Simulation summary

Compound, Case, Functional, Remark, Result
bond cleavage in NH3* yielding NH2* and H* on the (0001) facet of Ru after preadsorption of 1.3 C5H4Et per nm², cell cross-section 1.59 nm^2, RPBE//rev-vdW-DF2, -, activation barrier from the adsorbed reactant 1.45 eV; reverse activation barrier from the separately adsorbed products 1.51 eV
scission of surface-bound CCCHCHCCC into surface-bound CCHCHCC and C2 on Mo(110), -, RPBE//rev-vdW-DF2, the saddle has no imaginary mode on a rigid slab, activation barrier from the adsorbed reactant 1.09 eV